Formula  Symmetry  Functional  Orientation-averaged CLTE at room temperature calculated with r²SCAN+U [ppm/°C]  r²SCAN+U average coefficient of linear thermal expansion between 300 and 1000 K [ppm/°C]  Mean Grüneisen coefficient at room temperature using Hubbard-corrected r2SCAN  r2SCAN+U thermal pressure coefficient at room temperature [MPa/K]
rhombohedral Mn<sub>4</sub>CaO<sub>5</sub>  R-3m  r2SCAN+U, quasi-harmonic to first order  13.3  14.5  1.89  5.82
cubic TiNi<sub>2</sub>O<sub>4</sub>  Fd-3m  r2SCAN+U, quasi-harmonic to first order  6.3  7.8  1.20  3.63